1. wurtzite ZnO (P6$_{3}$mc, no. 186), substitutional Sr impurity at the Zn site (Sr$_{\mathrm{Zn}}$), N$_{defect}$ = 1E+20 cm-3, zero defect charge: r²SCAN + T-matrix and Boltzmann transport (remark: this method missed its lab check; the longest shear waves are probably too slow) average rate of phonon scattering by defects at 0.5 THz 0.13 ns⁻¹, average rate of phonon scattering by defects at 1 THz 2.5 ns⁻¹
2. zinc-blende InP, Au interstitial (Au$_{\mathrm{i}}$), charge state +1, free-carrier scattering neglected, defect concentration 1 × 10²⁰ cm⁻³: HSE06 (partly with r²SCAN force constants) + T-matrix and Boltzmann transport (remark: the same calculation in r2SCAN missed its lab check on dopants that give free carriers; the defect's scattering is probably a little low; rough, as an atom is too loosely held to be harmonic) average rate of phonon scattering by defects at 0.5 THz 0.30 ns⁻¹, average rate of phonon scattering by defects at 1 THz 57 ns⁻¹, average rate of phonon scattering by defects at 1.5 THz 86 ns⁻¹, average rate of phonon scattering by defects at 2 THz 77 ns⁻¹, average rate of phonon scattering by defects at 3 THz 89 ns⁻¹
3. ZnInGaO$_{4}$ (R3m, no. 160), substitutional La impurity at the Zn site (La$_{\mathrm{Zn}}$), ordered approximant, net defect charge +1 e, 1×10²⁶ defects/m³, e-ph scattering omitted: PBEsol (partly with r²SCAN force constants) + T-matrix and Boltzmann transport (remark: the same calculation in r2SCAN missed its lab check on dopants that give free carriers; the defect's scattering is probably a little low; the real, disordered material conducts heat much less well) average rate of phonon scattering by defects at 0.5 THz 0.36 ns⁻¹, average rate of phonon scattering by defects at 1 THz 12 ns⁻¹, average rate of phonon scattering by defects at 2 THz 130 ns⁻¹
4. β-Ga$_{2}$O$_{3}$, Fe interstitial (Fe$_{\mathrm{i}}$), charge state +3, 5 unpaired electrons, free-carrier scattering neglected, defect concentration 1 × 10²⁰ cm⁻³: r²SCAN + T-matrix and Boltzmann transport (remark: this method missed its lab check on dopants that give free carriers; the defect's scattering is probably a little low; leaves out scattering by the defect's spin or reorientation) average rate of phonon scattering by defects at 1.5 THz 21 ns⁻¹, average rate of phonon scattering by defects at 2 THz 160 ns⁻¹, average rate of phonon scattering by defects at 3 THz 230 ns⁻¹, average rate of phonon scattering by defects at 4 THz 170 ns⁻¹, average rate of phonon scattering by defects at 6 THz 180 ns⁻¹
5. zinc-blende AlSb, O interstitial (O$_{\mathrm{i}}$), N$_{defect}$ = 1E+20 cm-3, zero defect charge: PBEsol (partly with r²SCAN force constants) + T-matrix and Boltzmann transport (remark: the same calculation in r2SCAN missed its lab check; from a small supercell, whose images affect the defect strongly; rough, as an atom is too loosely held to be harmonic) average rate of phonon scattering by defects at 0.5 THz 0.051 ns⁻¹, average rate of phonon scattering by defects at 1 THz 2.0 ns⁻¹, average rate of phonon scattering by defects at 1.5 THz 47 ns⁻¹, average rate of phonon scattering by defects at 2 THz 38 ns⁻¹, average rate of phonon scattering by defects at 3 THz 44 ns⁻¹
6. wurtzite AlN (P63mc), Ag on Al's site, charge +1, 3 unpaired electrons, no free-carrier scattering, 1e20 defects/cm³: PBEsol (partly with r²SCAN force constants) + T-matrix and Boltzmann transport (remark: the same calculation in r2SCAN missed its lab check on dopants that give free carriers; the defect's scattering is probably a little low; leaves out scattering by the defect's spin or reorientation; from a small supercell, whose images affect the defect strongly) average rate of phonon scattering by defects at 2 THz 5.9 ns⁻¹, average rate of phonon scattering by defects at 3 THz 560 ns⁻¹, average rate of phonon scattering by defects at 4 THz 99 ns⁻¹, average rate of phonon scattering by defects at 6 THz 66 ns⁻¹, average rate of phonon scattering by defects at 8 THz 110 ns⁻¹, average rate of phonon scattering by defects at 12 THz 150 ns⁻¹
7. zinc-blende ZnSe (F$\bar{4}$3m, no. 216), substitutional In impurity at the Zn site (In$_{\mathrm{Zn}}$), charge state +1, free-carrier scattering neglected, defect concentration 1 × 10²⁰ cm⁻³: r²SCAN + T-matrix and Boltzmann transport (remark: this method missed its lab check on dopants that give free carriers; the defect's scattering is probably a little low) average rate of phonon scattering by defects at 0.5 THz 0.019 ns⁻¹, average rate of phonon scattering by defects at 1 THz 0.56 ns⁻¹, average rate of phonon scattering by defects at 1.5 THz 9.7 ns⁻¹, average rate of phonon scattering by defects at 2 THz 34 ns⁻¹, average rate of phonon scattering by defects at 3 THz 12 ns⁻¹